Calculated properties

crystal; space group; case; functional; remark; total magnetic moment per atom [μ_B/atom]
InMnO₃; Pnma, orthorhombic; -; PBEsol; -; 0.80
PbBiFeTiO₆; Imm2, orthorhombic; (100) biaxial strain, ε = -0.5%; r2SCAN; -; 0.50
Re₄SSeTe₆; P3m1, trigonal; -; LDA; doubtful; 0.00
Ca₂VSi₂O₈; P4bm, tetragonal; -; PBE+U; -; 0.08